VW2CN2 (space group P3m1) | PBEsol | lattice constant a 2.843 Å | lattice constant c 8.294 Å | volumetric mass density 13.12 g/cm³ | avg. NN distance r_NN 2.133 Å